MgO (100) surface, no adsorbates, reaction Mg* + 2 HCl(g) + N2H4(g) → Mg vacancy holding 2 H + MgCl2(N2H4)(g) at a top Mg atom (originally bonded to 5 O), cell area 1.41 nm² | HSE06-D3(BJ)//r2SCAN+rVV10 (remark: not checked against measurements) | ΔE_overall per atom removed: -0.08 eV
Ir (space group Fm-3m), random substitution of iridium by rhodium, defect-to-lattice-site ratio 25.0:100 | PBEsol | density of states at the Fermi level: 0.92 states/(eV atom)
Co (space group P6₃/mmc), He interstitial at a prismatic ⟨a⟩ edge dislocation, b = 1/3⟨11-20⟩, line direction [0001], slip plane (1-100), one defect per 8.2 Å of dislocation line | r2SCAN on RPBE geometries (remark: this method missed its lab check in other metals; this method wrongly puts fcc cobalt below hcp) | defect–dislocation interaction energy, with attraction counted as positive: 1.61 eV
a-GaZnO (Ga:Zn = 2:1), O atom (bonded to 3 Ga; 2.96 Å from the defect) at interstitial H (charge -1; as a hydroxyl; nearest metals Ga at 2.3 Å, Zn at 2.5 Å, Ga at 2.7 Å, Zn at 2.8 Å and Ga at 2.9 Å) | LAK on r2SCAN geometries (remark: such values missed their lab check; a learned potential made the glass; metals trap two of the electrons) | ¹⁷O C_Q: 5.19 MHz
a-GaZnO (Ga:Zn = 1:1), O atom (bonded to 2 Ga and 1 Zn; 3.87 Å from the defect) at an O vacancy holding one H (charge -1; as H on metal; the missing O was bonded to 2 Ga and 2 Zn; nearest metals Ga at 1.1 Å, Ga at 1.7 Å, Zn at 2.3 Å, Zn at 2.4 Å and Zn at 3.5 Å) | r2SCAN (remark: such values missed their lab check; a learned potential made the glass; metals trap two of the electrons) | ¹⁷O C_Q: 5.24 MHz | quadrupolar asymmetry parameter ηQ: 0.58
surface of amorphous InGaZnO₄, initially bare, where 7.7 O per nm² are each replaced by 2 F, recoil ejection of ZnF from the surface, kick along the outward normal to the group ZnF as a whole with ligands that it shared with its neighbours, which has 1 Zn-O, 3 Zn-F and 1 F-Ga bonds to the surface and whose Zn lies 1.01 Å below the highest atom, 1.16 nm² cell at 0 K, one trajectory after a recoil of 7.113 eV, the departing fragment being the kicked atoms with any ligands that hung on them, less any that have broken away | r2SCAN molecular dynamics (remark: may be off, as the trajectory didn't conserve energy well; a learned potential made the glass) | force opposing the fragment's departure at 14.32 fs: 2.67 eV/Å | force opposing the fragment's departure at 28.79 fs: 2.57 eV/Å | force opposing the fragment's departure at 44.3 fs: 2.47 eV/Å | force opposing the fragment's departure at 61.71 fs: 2.34 eV/Å | force opposing the fragment's departure at 85.71 fs: -0.01 eV/Å | force opposing the fragment's departure at 112.61 fs: 1.91 eV/Å
extra La atom in porous organosilicate glass (SiCOH) with two methyl groups to three Si, net charge +2, Fermi energy at midgap, cell average over ground-state sites | PBEsol on r2SCAN geometries (remark: not checked against measurements; the glass is a bond-switching model) | E_sol (ref. bulk La): 1.10 eV | incorporation energy relative to an isolated La atom: -3.64 eV
transition state in the aqueous oxidation of the Ge-Ge bond of Ge(GeH3)2(OH)-GeH3 (a cluster model of germanium) by H2O2, 3 further explicit waters, etchant at 1 mol/L, one-step oxidation; at this point: 2 Ge-O bonds form, Ge-Ge breaks and O-O breaks | B3LYP-D4/C-PCM | Ge–Ge(leaving group) distance: 2.543 angstrom | magnitude of the imaginary vibrational frequency: 497 cm-1 | interatomic distance r(Ge-O) for the developing bond: 2.082 angstrom | ∠(forming bond, bond to LG): 66 °
dissociative electron ionisation of isolated WF₅(NiPr₂) (products: WF₅, rearranged NiPr₂⁺, 2 e⁻) | r2SCAN-D4//ωB97X-D3(BJ) (remark: not checked against measurements) | 0 K thermochemical limit for the reaction: 7.91 eV
gas-phase dissociative ionization e⁻ + NbCl4(OSiMe3) → NbCl4⁺ + OSiMe3 + 2 e⁻ | ωB97M-V//ωB97X-D3(BJ) (remark: not checked against measurements) | 0 K thermochemical limit for the reaction: 11.89 eV
transfer of one hydrogen atom from CH₂CHCH₂* to the surface, leaving CH₂CHCH*, on Al/Ir-terminated IrAl(110) at an initial coverage of 3.9 Al* per nm², A = 1.02 nm² | rev-vdW-DF2 (remark: the barrier may be too high, as the path starts above the reactants' lowest state) | r(C···H) of the scissile bond in the transition structure: 1.34 angstrom | imaginary frequency of the transition state (magnitude, rigid slab): 867 cm-1 | transition-state net Bader charge of the adsorbate: -1.19 e | ZPE(TS) − ZPE(reactant state): -0.16 eV
hydroxylated m-HfO₂(-111) (2.3 terminal OH nm⁻², 2.3 bridging OH nm⁻²), reaction O-H* + ZrBr4 → O-ZrBr3* + HBr (first ligand exchange), simulation cell of area 1.31 nm² | rev-vdW-DF2//r2SCAN+rVV10 (remark: not checked against measurements; includes a rearrangement of the surface; other bonds change too) | adsorption energy E_ads of the reactant (negative = exothermic): -2.58 eV
fluorite CaF₂, O_{F} defect, N↑ − N↓ equivalent to 1 μB at q = +2 and 0 μB at q = +1 | HSE06 (remark: such values missed their lab check) | effective phonon energy ħΩ in charge state +2, along the +2/+1 configuration coordinate: 30 meV | lattice relaxation energy in charge state +1, starting from the relaxed structure of charge state +2: 2.58 eV | Huang–Rhys S of the final charge state +1 after a vertical transition at the geometry of charge state +2: 77 | effective phonon energy ħΩ in charge state +1, along the +2/+1 configuration coordinate: 30 meV | full width at half maximum of the emission band at 0 K for electron capture at charge +2: 0.77 eV
β-Si₃N₄ (space group P6₃/m), B_{Si}–Ti_{Si}, most favourable atomic arrangement for each defect charge | DD-r2SCAN (remark: the pair may not be bound; not checked against measurements) | transition level ε(2-/-) measured from the VBM: 4.57 eV | pressure coefficient of the (-1/-2) transition level relative to the valence band maximum: 20 meV/GPa | pressure coefficient of the (-1/-2) transition level relative to the conduction band, as depth below the CBM: -6 meV/GPa
α-cristobalite SiO2(101) with 4.9 single silanols per nm², reaction O-Co(C5H5)* + HCOOH → O-Co(O2CH)* + CpH (co-reactant's ligand exchange; following O-H* + CoCp2 → O-Co(C5H5)* + CpH; the grafted Co is bonded to one O and one OH of the surface), 1.63 nm² cell | transition-state theory on ωB97M-V//r2SCAN+rVV10 (remark: r2SCAN+rVV10 missed its lab check on barriers; a lower path may exist; a spin crossing wasn't calculated; its electronic state is in doubt; the reference surface isn't in its lowest form) | log10 of the reaction rate per free site in s⁻¹ from the gas at 1 Torr and 100 °C: 4.4 | log10 of the reaction rate per free site in s⁻¹ from the gas at 1 Torr and 200 °C: 3.7 | log10 of the reaction rate per free site in s⁻¹ from the gas at 1 Torr and 300 °C: 3.3 | log10 of the reaction rate per free site in s⁻¹ from the gas at 1 Torr and 400 °C: 3.1 | log10 of the rate constant in s⁻¹ from the adsorbed state at 100 °C: 5.8 | log10 of the rate constant in s⁻¹ from the adsorbed state at 200 °C: 7.4
bixbyite In2O3 (space group Ia-3), C on O's site next to Ga on In's site, charge +2, C1 symmetry, atom: the defect's C, with 2 O and 1 Ga as neighbours | r2SCAN | largest principal self-force constant with all other atoms frozen: 63.4 eV/Å² | on-site force constant along the intermediate principal axis (all other atoms fixed): 59.5 eV/Å² | on-site force constant along the softest direction (all other atoms fixed): 8.92 eV/Å²
surface reaction (CH₃)₂NNH₂_ads → CH₃N(CH₂)NH₂_ads + H_ads on Ru(0001) with 11.8 × 10¹⁴ cm⁻² of preadsorbed F, A = 1.02 nm² | r2SCAN+rVV10//rev-vdW-DF2 (remark: the same calculation in rev-vdW-DF2 missed its lab check on clean surfaces' barriers; the barrier may be too high, as the path starts above the reactants' lowest state; any barrier to entering the layer is left out) | transition-state energy relative to the gas-phase reactant: -1.61 eV
Si, Ga_{Si}–Te_{Si}, charge 0, spin 1/2, about C3v symmetry, nucleus: Si with 4 Si at 2.36 Å, 4.48 Å from the atom with the most spin, mean of 3 alike, the lower in isotropic coupling's size of 2 such | r2SCAN on HSE06 geometries (remark: the cell is far too small for this state; sensitive to the k-mesh) | net spin within the atom's Voronoi cell: 0.002 electrons
wurtzite Zn₀.₆₇Mg₀.₃₃O containing 8.33 at.% calcium relative to total cations, zero stress, single Zn₂₈Mg₁₆Ca₄O₄₈ SQS, homogeneous polarization switching via the nonpolar h-BN-like phase | r2SCAN+rVV10 (remark: not checked against measurements) | energy barrier for polarization reversal: 40.5 meV per formula unit | end-point energy difference of the switching path (final minus initial) at fixed dopant arrangement: 0.2 meV per formula unit | spontaneous polarization Ps (half the switched charge along c): 77.3 μC/cm2
amorphous In-Ga-Zn oxide (In:Ga:Zn = 1:3:6), O atom (bonded to 1 In, 1 Ga and 1 Zn; 3.79 Å from the defect) at interstitial H (charge -1; as H on metal; nearest metals Zn at 1.7 Å, Zn at 1.7 Å, Zn at 3.1 Å, Zn at 3.1 Å and Zn at 3.3 Å) | r2SCAN (remark: such values missed their lab check; a learned potential made the glass; usually not the lowest form at this charge) | ¹⁷O C_Q: 5.47 MHz | quadrupolar asymmetry parameter ηQ: 0.26
O vacancy with added H near the interface of Al₂O₃ on cation-terminated In₀.₅Ga₀.₅As(001), 0.1 Å into In₀.₅Ga₀.₅As from interface 1 (cation-terminated top (001) face of In₀.₅Ga₀.₅As, in contact with Al₂O₃) | r2SCAN (remark: one site in one model; one charge is only metastable; the passivant doesn't stay bonded at the defect; the same calculation in HSE06 missed its lab check) | thermodynamic charge transition level ε(+1/0) referenced to the In₀.₅Ga₀.₅As valence band maximum: 1.01 eV | thermodynamic charge transition level ε(+1/-1) referenced to the In₀.₅Ga₀.₅As valence band maximum: 0.90 eV | thermodynamic charge transition level ε(0/-1) referenced to the In₀.₅Ga₀.₅As valence band maximum: 0.79 eV
Si₀.₅Ge₀.₅(100), dimers OH-terminated on Si and H-terminated on Ge, alternating sides along the row, band of the antisymmetric C-H stretch of CH3 bonded to Si (6 modes per cell) at the reacting site after the step O-H* + SiMe3(NMe2) → O-SiMe3* + HNMe2, simulation cell of 1.2 nm² | rev-vdW-DF2 (remark: not checked against measurements; one random arrangement of the alloy; the product may have lower forms) | absolute IR intensity A per cell (E-field perpendicular to the surface): 11 km/mol
a-InZnO (In:Zn = 5:1), In atom (bonded to 5 O; 3.84 Å from the defect) at an O vacancy holding one H (charge +1; as H on metal; the missing O was bonded to 1 In and 2 Zn; nearest metals Zn at 1.8 Å, Zn at 1.9 Å, In at 2.0 Å, In at 3.2 Å and In at 3.7 Å) | HSE06 on r2SCAN geometries (remark: such values missed their lab check, which had only other elements; a learned potential made the glass) | QCC C_Q for In-115: 201 MHz
fluorosilicate glass (SiOF) with 7% F (modelled as Si36F8O68), reaction Si-O + HBr → Si-Br + H-O of one molecule with one Si-O bond, at one 1.59 Å bond picked as typical, with the attacked Si bonded to 1 F and 3 O, and the leaving O to 2 Si at an angle of 153° to the bond | r2SCAN on r2SCAN+rVV10 geometries (remark: not checked against measurements; the glass is a bond-switching model) | reactant complex energy with respect to the isolated molecule and the empty glass: 0.08 eV